Computed values

Compound & Space group & Case & Functional & Remark & Isotropic component of the aluminum-27 hyperfine interaction [MHz] & ²⁷Al dipolar hyperfine coupling b (A_∥ = a_iso + 2b) [MHz] \\
\hline
corundum (Al2O3) & - & sulfur substituting for oxygen (SO), charge +1, spin 1/2, about C2 symmetry, nucleus: Al with 6 O at 1.84 to 2.06 Å, 4.74 Å from the atom with the most spin, mean of 2 alike & r2SCAN on HSE06 geometries & this charge is never the stable one; the isotropic part lacks core polarization & 3.07 & 1.13 \\
wurtzite AlN & #186 & beryllium-calcium pair (BeAl–CaAl), charge -1, spin 1/2, about C1 symmetry, nucleus: Al with 4 N at 1.88 to 1.90 Å, 4.35 Å from the atom with the most spin & PBEsol on HSE06 geometries & the isotropic part lacks core polarization & 7.60 & 3.66 \\